DFT results

crystal & symmetry & system & functional & out-of-plane strain ε⊥ for the (0001) orientation [%] \\
\hline
calcite (CaCO₃) & - & -0.8% isotropic strain within the (0001) plane & r2SCAN & 1.117 \\
InGaO₃ & R32 & +0.5% isotropic strain within the (0001) plane & PBEsol & -0.463 \\
PtNi₄ & R-3m & -1% isotropic strain within the (0001) plane & PBE & 0.697 \\
Zn₃InAlO₆ & R3m & -2% isotropic strain within the (0001) plane & PBE & 1.670 \\
Sc₂YInO₆ & R3 & +1.5% isotropic strain within the (0001) plane & r2SCAN & -1.442 \\
LaFe₃Sn₂ & P6/mmm & +1.6% isotropic strain within the (0001) plane & PBE & -0.781 \\
Fe₂CoNi₂ & R-3m & +0.75% isotropic strain within the (0001) plane & PBEsol & -0.393 \\
alpha-quartz SiO₂ & - & -2% isotropic strain within the (0001) plane & PBE & 0.387 \\
YSc₄N₅ & R-3m & -3% isotropic strain within the (0001) plane & PBEsol & 1.437 \\
w-BN & P63mc & -0.75% biaxial strain in the (0001) plane & PBEsol & 0.085 \\
SnSi4Ge5 & R3m & -1.5% biaxial strain in the (0001) plane & PBEsol & 0.733 \\
In₅GaN₆ & P3m1 & -1.5% isotropic strain within the (0001) plane & PBEsol & 1.077 \\
Ba₃WO₆ & R-3 & -0.8% isotropic strain within the (0001) plane & r2SCAN & 0.988 \\
WZ AlAs & - & +1.5% isotropic strain within the (0001) plane & LDA & -0.721 \\
MnSnN₂ & P3m1 & -0.75% isotropic strain within the (0001) plane & rev-vdW-DF2 & 0.186 \\
CaSc2Si2O8 & P-3c1 & -2.4% biaxial strain in the (0001) plane & PBE & 2.573 \\